gas-phase reaction ReO3H → ReO3 + H
functional: a collision-limit estimate on ωB97M(2)//PBE0-D3(BJ)
remark: not checked against measurements
log10 k∞ (s⁻¹), upper bound, 200 °C: -20.8
log10 k∞ (s⁻¹), upper bound, 300 °C: -14.2
log10 k∞ (s⁻¹), upper bound, 400 °C: -9.6

gas-phase reaction Mo(CO)5(NMe3) → Mo(CO)5 + NMe3
functional: a collision-limit estimate on ωB97M-V//PBE0-D3(BJ)
remark: not checked against measurements
log10 k∞ (s⁻¹), upper bound, 200 °C: 4.2
log10 k∞ (s⁻¹), upper bound, 300 °C: 6.6
log10 k∞ (s⁻¹), upper bound, 400 °C: 8.3

gas-phase reaction SnH3(NH2) → SnH3 + NH2
functional: a collision-limit estimate on ωB97M(2)//PBE0-D3(BJ)
remark: not checked against measurements
log10 k∞ (s⁻¹), upper bound, 200 °C: -17.2
log10 k∞ (s⁻¹), upper bound, 300 °C: -11.2
log10 k∞ (s⁻¹), upper bound, 400 °C: -6.9

gas-phase reaction AlCl2(OSiH3) → AlCl(OSiH3) + Cl
functional: a collision-limit estimate on PBE0-D3(BJ)
remark: not checked against measurements
log10 k∞ (s⁻¹), upper bound, 200 °C: -34.9
log10 k∞ (s⁻¹), upper bound, 300 °C: -25.8
log10 k∞ (s⁻¹), upper bound, 400 °C: -19.4

gas-phase reaction AsMe2Ph → AsMe2 + Ph
functional: a collision-limit estimate on r2SCAN-D4//PBE0-D3(BJ)
remark: not checked against measurements
log10 k∞ (s⁻¹), upper bound, 200 °C: -12.4
log10 k∞ (s⁻¹), upper bound, 300 °C: -6.9
log10 k∞ (s⁻¹), upper bound, 400 °C: -3.0

gas-phase reaction BiH → Bi + H
functional: a collision-limit estimate on CCSD(T)//PBE0-D3(BJ)
remark: not checked against measurements; spin-orbit coupling is treated only roughly
log10 k∞ (s⁻¹), upper bound, 200 °C: -7.6
log10 k∞ (s⁻¹), upper bound, 300 °C: -3.6
log10 k∞ (s⁻¹), upper bound, 400 °C: -0.8

the gas-phase reaction GeF4(OH2) → GeF4 + H2O
functional: a collision-limit estimate on ωB97M(2)//PBE0-D3(BJ)
remark: not checked against measurements; at the collision or kT/h limit
log10 k∞ (s⁻¹), upper bound, 200 °C: 13.0
log10 k∞ (s⁻¹), upper bound, 300 °C: 13.1

the gas-phase reaction [Ge(OtBu)2]2 → 2 Ge(OtBu)2
functional: a collision-limit estimate on ωB97M-V//PBE0-D3(BJ)
remark: not checked against measurements
log10 k∞ (s⁻¹), upper bound, 200 °C: 9.0
log10 k∞ (s⁻¹), upper bound, 300 °C: 11.1
log10 k∞ (s⁻¹), upper bound, 400 °C: 12.5

the gas-phase reaction LuMe3 → LuMe2 + Me
functional: a collision-limit estimate on r2SCAN-D4//PBE0-D3(BJ)
remark: not checked against measurements
log10 k∞ (s⁻¹), upper bound, 200 °C: -10.9
log10 k∞ (s⁻¹), upper bound, 300 °C: -5.9
log10 k∞ (s⁻¹), upper bound, 400 °C: -2.4

gas-phase reaction ZnCl(NEtMe) → Zn(NEtMe) + Cl
functional: a collision-limit estimate on CCSD(T)//PBE0-D3(BJ)
remark: not checked against measurements
log10 k∞ (s⁻¹), upper bound, 200 °C: -32.9
log10 k∞ (s⁻¹), upper bound, 300 °C: -24.2
log10 k∞ (s⁻¹), upper bound, 400 °C: -18.0

gas-phase reaction MoF2(OH)3 → MoF(OH)3 + F
functional: a collision-limit estimate on r2SCAN-D4//PBE0-D3(BJ)
remark: not checked against measurements
log10 k∞ (s⁻¹), upper bound, 200 °C: -33.8
log10 k∞ (s⁻¹), upper bound, 300 °C: -24.9
log10 k∞ (s⁻¹), upper bound, 400 °C: -18.7

the gas-phase reaction AlMe2Cl(PH3) → AlMe2Cl + PH3
functional: a collision-limit estimate on ωB97M(2)//PBE0-D3(BJ)
remark: not checked against measurements; at the collision or kT/h limit
log10 k∞ (s⁻¹), upper bound, 400 °C: 13.1

the gas-phase reaction BMe2(NEtMe) → BMe2 + NEtMe
functional: a collision-limit estimate on CCSD(T)//PBE0-D3(BJ)
remark: not checked against measurements
log10 k∞ (s⁻¹), upper bound, 200 °C: -36.8
log10 k∞ (s⁻¹), upper bound, 300 °C: -26.8
log10 k∞ (s⁻¹), upper bound, 400 °C: -19.8

gas-phase reaction SiMe(OH)3 → Si(OH)3 + Me
functional: a collision-limit estimate on r2SCAN-D4//PBE0-D3(BJ)
remark: not checked against measurements
log10 k∞ (s⁻¹), upper bound, 200 °C: -23.0
log10 k∞ (s⁻¹), upper bound, 300 °C: -15.9
log10 k∞ (s⁻¹), upper bound, 400 °C: -10.8

gas-phase reaction BaCp2 → BaCp + Cp
functional: a collision-limit estimate on ωB97M-V//PBE0-D3(BJ)
remark: not checked against measurements
log10 k∞ (s⁻¹), upper bound, 200 °C: -24.1
log10 k∞ (s⁻¹), upper bound, 300 °C: -16.7
log10 k∞ (s⁻¹), upper bound, 400 °C: -11.5

gas-phase reaction ZrCl3(OAc) → ZrCl3 + OAc
functional: a collision-limit estimate on ωB97M-V//PBE0-D3(BJ)
remark: not checked against measurements
log10 k∞ (s⁻¹), upper bound, 200 °C: -38.4
log10 k∞ (s⁻¹), upper bound, 300 °C: -28.4
log10 k∞ (s⁻¹), upper bound, 400 °C: -21.4